Computed values

Calculations on monoclinic AlBi2O6Sc (space group P2_1/c) with r²SCAN yield a mean atoms-in-molecules (AIM) basin volume for Bi of 16.6 Å^3, a mean atoms-in-molecules (AIM) basin volume for Sc of 8.0 Å^3, a mean atoms-in-molecules (AIM) basin volume for Al of 3.3 Å^3 and a mean atoms-in-molecules (AIM) basin volume for O of 12.5 Å^3.

Calculations on monoclinic Ca3Fe2Ge4 (space group C2/m) with r²SCAN yield a mean atoms-in-molecules (AIM) basin volume for Ca of 14.2 Å^3, a mean atoms-in-molecules (AIM) basin volume for Fe of 15.9 Å^3 and a mean atoms-in-molecules (AIM) basin volume for Ge of 27.8 Å^3.

Calculations on Ba2Sr5Au4 (space group C2/m) with r²SCAN yield a mean atoms-in-molecules (AIM) basin volume for Ba of 35.7 Å^3, a mean atoms-in-molecules (AIM) basin volume for Sr of 25.6 Å^3 and a mean atoms-in-molecules (AIM) basin volume for Au of 51.8 Å^3.

Calculations on RbAuS3 (space group C2/c) with r²SCAN+rVV10 yield a mean atoms-in-molecules (AIM) basin volume for Rb of 27.7 Å^3, a mean atoms-in-molecules (AIM) basin volume for Au of 29.2 Å^3 and a mean atoms-in-molecules (AIM) basin volume for S of 25.7 Å^3.